## tetragonal Mo6IrAl [P4/mmm, tetragonal]
SCAN results
density of states within about 0.2 eV of the Fermi energy: 0.772 states/eV per atom

## tetragonal Ta4WNb [P4/mmm, tetragonal]
PET-MAD-S 1.6 (machine-learned potential) results
remark: without LO-TO splitting
highest optical phonon frequency at Γ: 168 cm-1

## monoclinic CaFe2I6 [C2/m, monoclinic], in the PbFe2I6 lattice
r²SCAN results
max. atomic spin moment ms: 3.587 μB

## orthorhombic BaSrLa2Pt8 [Immm, orthorhombic]
PET-MAD-S 1.6 (machine-learned potential) results
E_form: -1.0 eV atom⁻¹